Computed values

r2SCAN run on Nb4ZnC2P (P-6m2) finished: elastic constant (C11) = 358 GPa, elastic constant (C12) = 101 GPa, elastic constant (C13) = 120 GPa, elastic constant (C33) = 293 GPa, elastic constant (C44) = 135 GPa
r2SCAN run on Co3 Ge1 Mn2 (Cmmm) finished: shear modulus = 106 GPa, Young's modulus = 266 GPa, Poisson ratio = 0.25, density = 8.55 g/cm³, hydrostatic bulk modulus = 178 GPa, universal anisotropy index = 0.43
r2SCAN run on NbPd3Pt4 (I4/mmm) finished: calculated band gap = 0.00 eV
r2SCAN run on In3 Rh4 Y2 (Cmce) finished: interband ε2 (0.5 eV) = 83, interband ε2 (0.75 eV) = 57, interband ε2 (1 eV) = 52, interband ε2 (1.25 eV) = 33, interband ε2 (1.5 eV) = 24, interband ε2 (2 eV) = 19
r2SCAN run on C2 Ga2 Ti3 V1 (P3m1) finished: interband ε2 (3 eV) = 15, interband ε2 (5 eV) = 14
r2SCAN+U run on Fr2PuO5 (P4/mmm) finished: plasma frequency = 0.85 eV, rms Fermi velocity = 1.20 ×10⁵ m/s, resistivity times mean free path = 86.5 ×10⁻¹⁶ Ω m², lowest plasma frequency = 0.23 eV, highest plasma frequency = 1.43 eV, resistivity times mean free path along best axis = 31.2 ×10⁻¹⁶ Ω m²
r2SCAN run on Dy1 P2 Pt8 (C2/m) finished: mean Bader charge (Dy) = 1.88 e, mean Bader charge (Pt) = -0.34 e, mean Bader charge (P) = 0.41 e
r2SCAN+rVV10 run on Ga1 I8 In4 Tl3 (R-3m) finished: energy above hull = 65 meV/atom, cohesive energy = 2.54 eV/atom, density = 5.52 g/cm³, formation energy with spin-orbit coupling = -0.482 eV/atom
r2SCAN run on Ca1 Hg1 Li1 (Cmcm) finished: unscreened plasma energy of free electrons = 3.89 eV, least unscreened plasma energy over polarisations = 2.81 eV, lowest plasmon = 4.03 eV, width of clear window above plasmon = 0.05 eV, plasmonic quality −ε1/ε2 at 633 nm = 1.3, sunlight absorbed by an opaque piece = 24 %
r2SCAN + spin-orbit coupling run on C8H4BrN2OTl (P21/c) finished: valence spin splitting = 0.00 meV, valence spin splitting coefficient α = 0.00 eV Å, conduction spin splitting = 0.00 meV, conduction spin splitting coefficient α = 0.00 eV Å
r2SCAN run on Pd5 Te2 (C2/c) finished: states at the Fermi level = 0.37 per eV per atom
HSE06 run on KHg(HF2)F4 (P-1) finished: calculated band gap = 2.67 eV
r2SCAN run on Fe1 Ga2 Hf1 (Pnma) finished: states at the Fermi level per eV per atom of its element (Hf 5d) = 0.58, states at the Fermi level per eV per atom of its element (Fe 3d) = 0.75, states at the Fermi level per eV per atom of its element (Ga 4s) = 0.024, states at the Fermi level per eV per atom of its element (Ga 4p) = 0.17
r2SCAN run on B4 Os1 Pu1 (Cmmm) finished: mean Bader charge (Pu) = 1.55 e, mean Bader charge (Os) = -0.04 e, mean Bader charge (B) = -0.38 e
r2SCAN run on SrSc2Pt9 (R-3m) finished: energy of formation = -0.82 eV/atom
r2SCAN run on Ag2 Ga1 Ge1 Sr1 (I4mm) finished: energy of formation = -0.36 eV/atom